First-principles data

vacant O site near the boundary between non-crystalline ZrO2 and non-crystalline Al2O3, distance to interface 1 = 5.2 Å, in a-Al2O3, Al coordination number 3
functional: HISS
remark: one site in one model; a nearby site is lower; a lower state of another sort isn't counted; a lower structure may be missing; the same calculation in HSE06 missed its lab check
transition level above valence band of amorphous ZrO2 (+2/0): 3.20 eV